{"compound": "Fe₃Ge", "space_group": "Fm-3m", "system": "Ag substituting for Fe (next to 4 Fe and 4 Ge), 8.33% Ag-doped", "method": "PBEsol+DMFT", "maximum long-time d-shell magnetic moment in the paramagnetic phase [μ_B]": 2.370, "instantaneous d-shell moment (maximum over sites) [μ_B]": 2.617}
{"compound": "Ga₂IrFe₂RuTi₂", "space_group": "P-4m2", "method": "PBEsol+DMFT", "maximum long-time d-shell magnetic moment in the paramagnetic phase [μ_B]": 0.503, "instantaneous d-shell moment (maximum over sites) [μ_B]": 1.773, "quasiparticle mass enhancement 1/Z": 1.462}